Crystal  Symmetry  System  Theory  Remark  Result  experimental value
Pb<sub>2</sub>Ti<sub>3</sub>O<sub>8</sub>(100) surface  C2/m  -  the study of adsorption in HSE06 (starting from r2SCAN+rVV10's structures)  -  CO adsorption energy (HSE06) -0.06 eV  -
PtAs<sub>2</sub>(201) surface  Pa-3  -  DFT (r2SCAN)  may be polar  surface energy 1.53 J/m²  -
BiOsSe  P2<sub>1</sub>/c  -  hybrid DFT (HSE06)  -  computed minimum vertical gap between the valence and conduction bands 1.44 eV; computed SOC-corrected band gap 1.05 eV  -
KNa2AuO2  Ibam  (001) surface, another cut  DFT (r2SCAN)  may be polar  surface energy 1.51 J/m²  -
Ru<sub>3</sub>ZnAl<sub>5</sub>  Fdd2  -  DFT (r2SCAN)  -  magnetic moment 0.00 μB per atom  -
RhSn<sub>11</sub>Ge<sub>3</sub>SbO<sub>32</sub>  C2/m  -  DFT (r2SCAN)  -  atomic volume 11.4 A^3/atom  -
Ti3V5Co8Cu3Si8  Pmm2  (120) surface, no spin  DFT (r2SCAN)  may be polar  surface energy 2.64 J/m²  -
wurtzite-derived Mg<sub>2</sub>SbN<sub>3</sub>  -  -  r2SCAN+rVV10  -  atomic volume 13.4 A^3/atom  -
tetragonal MoO<sub>2</sub>  -  -  r2SCAN+U  -  ΔH<sub>f</sub> -2.05 eV atom⁻¹  formation enthalpy -130 kcal/mol (tetragonal, TiO2 type, 298 K)
NaBa2La(CN2)4  P422  -  hybrid DFT (HSE06)  -  computed minimum vertical gap between the valence and conduction bands 3.34 eV; computed SOC-corrected band gap 3.11 eV  -
Rb2Os2O9  P-1  -  hybrid DFT (HSE06)  -  computed band gap 2.72 eV  -
Mg4Ag11Be  I4/mmm  species: O2  DFT (r2SCAN)  -  −ΔE<sub>rxn</sub> for O<sub>2</sub> uptake 11.91 eV per molecule; first-step gravimetric O<sub>2</sub> capacity 1.2 %  -
Yb3LuNiCu3Sn4  Pmc21  (011) surface  DFT (r2SCAN)  on the Yb3LuCu2Sn2 side of (011), next to Cu and Lu  r2SCAN final-state (FS) energy of NH<sub>3</sub> split into neighbouring adsorbates -1.84 eV  -
K12PdTi11S30  P1  -  DFT (r2SCAN)  -  ε<sub>elec</sub> from r2SCAN 6.59  -
Li2InGaSi2Te2Se6  P1  -  r2SCAN+rVV10  -  computed band gap 2.46 eV  -
Hf2W3Al  P63/mmc  (11-22) surface  DFT (r2SCAN)  -  surface energy 2.66 J/m²  -
Ta<sub>3</sub>W<sub>2</sub>In  P4/nmm  -  DFT (r2SCAN)  -  ΔH<sub>f</sub> -0.04 eV atom⁻¹  -
changchengite (BiIrS)  -  -  hybrid DFT (HSE06)  -  computed minimum vertical gap between the valence and conduction bands 1.76 eV; computed SOC-corrected band gap 1.21 eV  -
TlAuSe<sub>2</sub>  Cmcm  -  DFT (r2SCAN)  -  magnetic moment 0.00 μB per atom  -
Y2Be2SiO7  P21  -  an estimate of Ce³⁺'s light (r2SCAN+U ΔSCF and a learned potential's force constants, scaled to measurement)  -  est. Ce(III) 5d-to-4f transition energy in emission 3.00 eV  -
Mg(NH<sub>2</sub>)F  Pmm2  -  DFT (r2SCAN)  -  atomic volume 9.9 A^3/atom  -
AgBi<sub>2</sub>O<sub>2</sub>(PO<sub>4</sub>)  Pna2<sub>1</sub>  -  r2SCAN+rVV10  -  bulk modulus B 86 GPa  -
LiScNiSn  F-43m  -  DFT (r2SCAN)  -  magnetic moment 0.00 μB per atom  -
Mg<sub>3</sub>Sc<sub>5</sub>N<sub>7</sub>  R3m  -  DFT (r2SCAN)  -  atomic volume 12.0 A^3/atom  -